Simulation summary

Compound & Theory & Remark & Dissociation energy at 0 K [eV] \\
\hline
gas-phase dissociation V(O)Me2⁻ → VMe2 + O⁻ & ωB97M-V//ωB97X-D3(BJ) & not checked against measurements; unsure, as CCSD(T) disagrees & 6.42 \\
the gas-phase dissociation MoO2Cl(OH)⁻ → MoO2Cl + OH⁻ & ωB97M-V//ωB97X-D3(BJ) & not checked against measurements & 5.03 \\